Computed values

We ran r2SCAN on phosphorus diffusing interstitially in polar orthorhombic hafnium(IV) oxide in Pca2₁, no. 29 (path: the lowest for long-range travel along one line, charge -1) (remark: a rival form or path lies close; not checked against measurements) and found that its activation energy for migration under hydrostatic strain, volume change -1.5% is 0.658 eV, its activation energy for migration under hydrostatic strain, volume change +1.5% is 0.751 eV, its E_m under [100] uniaxial stress at -1% strain is 0.663 eV and its E_m under [100] uniaxial stress at +1% strain is 0.750 eV.